Compound	System	Theory	Remark	Shortest bond length O-In [Å]	Longest bond length O-In [Å]	Bond length O-Ga (to the adsorbate) [Å]
surface-hydroxylated bixbyite-structured In2O3(111) bearing 3.4 bridge-bonded OH per nm²	surface O atom (bonded to 3 In, and to Ga of the adsorbate; 0.4 Å below the adsorbate-free surface's top heavy atom) beside the adsorbed product of the step O-GaMe2* + H2O → O-GaMe(OH)* + CH4 (earlier: GaMe3 binds at O-H and loses Me as CH4), 0.56 nm⁻² coverage	r2SCAN+rVV10	the product may have lower forms	2.17	2.35	1.87